Simulation summary

PET-OMat-S (machine-learned potential) gives CsYIn2Br6 in R3 a G_VRH of 2.12 GPa, a modulus of elasticity (Hill average) of 5.96 GPa, an elastic stiffness constant C11 of 14.33 GPa, an elastic stiffness constant C12 of 12.05 GPa, an elastic stiffness constant C13 of 8.00 GPa and an elastic stiffness constant C33 of 12.35 GPa.
PET-OMat-S (machine-learned potential) predicts that C1 Ge1 Nb1 Ti1 in P-3m1 has a G_VRH of 98.94 GPa, a modulus of elasticity (Hill average) of 248.2 GPa, an elastic stiffness constant C11 of 273.4 GPa, an elastic stiffness constant C12 of 96.12 GPa, an elastic stiffness constant C13 of 127.8 GPa and an elastic stiffness constant C33 of 267.6 GPa.
PET-OMat-S (machine-learned potential) predicts that Ga2 Rh3 V1 in P4/mmm has a G_VRH of 77.23 GPa, a modulus of elasticity (Hill average) of 203.9 GPa, an elastic stiffness constant C11 of 309.1 GPa, an elastic stiffness constant C12 of 95.37 GPa, an elastic stiffness constant C13 of 163.4 GPa and an elastic stiffness constant C33 of 239.9 GPa.
SevenNet-l3i5 (machine-learned potential) predicts that Co2 Mo1 Nb2 Ta1 in Fmm2 has a G_VRH of 37.05 GPa, a modulus of elasticity (Hill average) of 105.3 GPa, a VRH Poisson's ratio of 0.421, a longitudinal wave speed c_L in a polycrystal of 5.079 km/s, a transverse elastic wave velocity in the polycrystal of 1.876 km/s and a Debye temperature (elastic) of 255.6 K.
DFT-PBEsol predicts that AlGaSe5 in I-4 has a G_VRH of 23.77 GPa, a modulus of elasticity (Hill average) of 54.75 GPa, a highest Gamma-point phonon wavenumber of the calculated cell of 369.5 cm-1, an E_mix (ref. Ga2Se5 and Al2Se5, both I4/m) of 1.159 meV atom⁻¹, a VRH Poisson's ratio of 0.152 and a longitudinal wave speed c_L in a polycrystal of 3.434 km/s.
MACE-MPA-0 (machine-learned potential) gives Ga2 Pd1 Y1 in R-3m a G_VRH of 35.01 GPa, a modulus of elasticity (Hill average) of 91.39 GPa, an elastic stiffness constant C11 of 158.6 GPa, an elastic stiffness constant C12 of 66.34 GPa, an elastic stiffness constant C13 of 48.14 GPa and an elastic stiffness constant C33 of 93.24 GPa.
PET-MAD-S 1.6 (machine-learned potential) predicts that MgRhGa in P-62m has a G_VRH of 30.15 GPa, a modulus of elasticity (Hill average) of 82.81 GPa, an elastic stiffness constant C11 of 144.4 GPa, an elastic stiffness constant C12 of 87.87 GPa, an elastic stiffness constant C13 of 99.71 GPa and an elastic stiffness constant C33 of 118.5 GPa.
PET-OMat-S (machine-learned potential) gives Mg2 Pd1 Y3 in P4/mmm a G_VRH of 20.77 GPa, a modulus of elasticity (Hill average) of 54.71 GPa, an elastic stiffness constant C11 of 78.46 GPa, an elastic stiffness constant C12 of 42.14 GPa, an elastic stiffness constant C13 of 42.11 GPa and an elastic stiffness constant C33 of 51.84 GPa.
PET-OMat-S (machine-learned potential) predicts that Ba1 In1 La2 N1 in P4/mmm has a G_VRH of 26.91 GPa, a modulus of elasticity (Hill average) of 67.73 GPa, an elastic stiffness constant C11 of 94.61 GPa, an elastic stiffness constant C12 of 42.52 GPa, an elastic stiffness constant C13 of 20.38 GPa and an elastic stiffness constant C33 of 73.76 GPa.
MACE-MPA-0+D3(BJ) (machine-learned potential) predicts that Ga5 In1 P6 in P3m1 has a G_VRH of 37.97 GPa, a modulus of elasticity (Hill average) of 98.52 GPa, an elastic stiffness constant C11 of 131.6 GPa, an elastic stiffness constant C12 of 59.59 GPa, an elastic stiffness constant C13 of 43.61 GPa and an elastic stiffness constant C33 of 174.6 GPa.
Hartree-Fock+SOC gives BaCa2O3 in Immm a G_VRH of 55.51 GPa, a modulus of elasticity (Hill average) of 139.0 GPa, a VRH Poisson's ratio of 0.252, a longitudinal wave speed c_L in a polycrystal of 6.236 km/s and a transverse elastic wave velocity in the polycrystal of 3.591 km/s.
DFT (LDA) predicts that Cl3 Cs1 Rb2 in P-3m1 has a G_VRH of 9.11 GPa, a modulus of elasticity (Hill average) of 23.94 GPa, an elastic stiffness constant C11 of 33.55 GPa, an elastic stiffness constant C12 of 12.21 GPa and an elastic stiffness constant C13 of 18.51 GPa.
DFT-PBEsol gives Cu1 In1 S4 Si1 in I-4 a G_VRH of 22.84 GPa, a modulus of elasticity (Hill average) of 58.66 GPa, an elastic stiffness constant C11 of 66.89 GPa, an elastic stiffness constant C12 of 26.12 GPa and an elastic stiffness constant C13 of 39.87 GPa.
PET-OMat-S (machine-learned potential) predicts that Ca1 La2 Zn1 in P4/mmm has a G_VRH of 16.42 GPa, a modulus of elasticity (Hill average) of 40.66 GPa, an elastic stiffness constant C11 of 52.36 GPa, an elastic stiffness constant C12 of 23.30 GPa, an elastic stiffness constant C13 of 17.42 GPa and an elastic stiffness constant C33 of 27.42 GPa.
PET-OMAD-S (machine-learned potential) gives Rh4 Ti1 Zn3 in P4/mmm a G_VRH of 78.84 GPa, a modulus of elasticity (Hill average) of 208.1 GPa, an elastic stiffness constant C11 of 317.6 GPa, an elastic stiffness constant C12 of 103.0 GPa, an elastic stiffness constant C13 of 158.9 GPa and an elastic stiffness constant C33 of 256.6 GPa.
HSE03 predicts that Ba2VO4 in I4/mmm has a G_VRH of 52.89 GPa, a modulus of elasticity (Hill average) of 134.6 GPa, an elastic stiffness constant C11 of 192.5 GPa, an elastic stiffness constant C12 of 60.14 GPa, an elastic stiffness constant C13 of 58.92 GPa and an elastic stiffness constant C33 of 152.5 GPa.